DFT results

- In1 P1, -1.5% biaxial strain in the (001) plane: DFT (PBEsol) lowest optical phonon at the zone centre (negative if imaginary) 299.0 cm⁻¹, mean lattice thermal conductivity at 300 K 64.66 W/(m K), lattice thermal conductivity across the c axis at 300 K 63.18 W/(m K), lattice thermal conductivity along the c axis at 300 K 67.63 W/(m K), mean lattice thermal conductivity at 300 K with a single isotope of each element 65.41 W/(m K) [observed: unstrained In1 P1 (cubic, F-43m): thermal conductivity 70 W/(m K); unstrained In1 P1 (zincblende, F-43m): thermal conductivity 0.7 W/(cm K) (300 K)]
- Al3 Co1 Ni1 Ru1 (space group P4mm, tetragonal): r2SCAN meta-GGA lowest optical phonon at the zone centre (negative if imaginary) 143.5 cm⁻¹
- Ag1 Al1 Co2 (space group P4/mmm, tetragonal): DFT (PBEsol) lowest optical phonon at the zone centre (negative if imaginary) 87.35 cm⁻¹
- Hf1 Nb1 Si1 (space group P3m1, trigonal): PET-MAD-S 1.6 (machine-learned potential) lowest optical phonon at the zone centre (negative if imaginary) 139.4 cm⁻¹